Computed values

Within r2SCAN-D4//ωB97X-D3(BJ), an intermediate in the gas-phase ligand-exchange reaction WO(CH₃)Cl₃ + Al(CH₃)₃ → WO(CH₃)₂Cl₂ + Al(CH₃)₂Cl (total spin 0, having both the existing and the new bonds) (remark: not checked against measurements) is found to have an enthalpy at 298 K relative to the separated reactants of -27.5 kJ/mol.

Within r2SCAN+rVV10, the band of the bend of CH bonded to two C and Mg (the 4th highest in wavenumber of 4 such; 3 modes per cell) at the reacting site after the step O-SiMe3* + MgCp2 → O-Mg(C5H5)* + Si(C5H5)Me3 (earlier: SiMe3(NMe2) binds at O-H and loses NMe2 as HNMe2) on α-cristobalite SiO₂(101) with a single-silanol density of 4.9 nm⁻² (lateral cell size 1.6 nm²) (remark: such values missed their lab check in r2SCAN+rVV10; the product may have lower forms) is found to have a harmonic wavenumber of the band's lowest mode of 762 cm-1, a harmonic wavenumber of the band's highest mode of 795 cm-1, a harmonic wavenumber (as seen by a field normal to the surface) of 794 cm-1 and a harmonic wavenumber (as seen by a field parallel to the surface) of 773 cm-1.

Within rev-vdW-DF2, the fragmentation of adsorbed Ni(CH₃)Cl into NiCl and CH₃ adspecies on Al-terminated NiAl(100) (remark: this method puts whole depositions too far uphill) is found to have a reaction energy (each species adsorbed separately) of -0.14 eV.

Within HSE06 on r2SCAN geometries, an O atom (neighbours Ga at 1.82 Å (which has 3 O), Zn at 2.06 Å (5 O), In at 2.10 Å (5 O); 3.1 Å from the defect) at an O vacancy holding one H (charge 0; as H on metal; the missing O was bonded to 1 In, 2 Ga and 1 Zn; nearest metals Zn at 1.7 Å, Ga at 1.9 Å, Ga at 2.3 Å, In at 2.7 Å and Ga at 3.2 Å) in amorphous indium gallium zinc oxide with an atomic ratio of In:Ga:Zn = 1:3:6 (remark: not checked against measurements; a learned potential made the glass; it may ionize in a larger cell; this form is never the stable one in HSE06) is found to have an isotropic ¹⁷O hyperfine coupling of -75.2 MHz, a principal ¹⁷O hyperfine value (smallest in size) of -64.7 MHz, a principal ¹⁷O hyperfine value (middle in size) of -65.4 MHz and a principal ¹⁷O hyperfine value (largest in size) of -95.4 MHz.